First-principles data

1. m-zirconia, Sc_Zr–F_O pair, charge +1, spin 1/2, on the O site with 3 Zr at a mean 2.09 Å, about C1 symmetry, nucleus: Zr with 7 O at 2.05 to 2.24 Å, 2.19 Å from the atom with the most spin: PBEsol on HSE06 geometries (remark: the isotropic part is numerically unsure by about 3 MHz; the isotropic part lacks core polarization) a_iso(⁹¹Zr) 7.24 MHz